Calculated properties

r2SCAN+rVV10 predicts that Ca2CuZn2P3 in P63/mmc has a formation energy of -0.91 eV/atom.

r2SCAN meta-GGA predicts that κ-Co3AlC in Pm-3m has a volume of 10.3 Å³/atom.

r2SCAN meta-GGA predicts that RbZrS2 in P63/mmc has a root-mean-square Fermi velocity of 5.17 10⁵ m/s and a ratio of the middle to the lowest plasma frequency of 3.9.

DFT (PBEsol) predicts that cubic Sc₃MgZr₄Pt₈ in No. 221 has a formation energy of -1.03 eV/atom.